First-principles data

compound & space group & case & theory & remark & atomic volume [Å³/atom] \\
\hline
ZrHf2SSe5 & P3m1 & at 1 GPa & r²SCAN+rVV10 & - & 24.2 \\
Na$_2$YGaS$_4$ & I$\bar{4}$ & - & PET-OMAD-S (machine-learned potential) & doubtful: it relaxed to a cell whose proportions differ from the given one's by over 8% & 25.3 \\
NaRb2TlF6 & R-3 & -1.5% biaxial strain in the (0001) plane & LDA & - & 15.8 \\
SnPbGe$_2$Si$_2$ & P$\bar{1}$ & - & MACE-MPA-0 (machine-learned potential) & - & 26.4 \\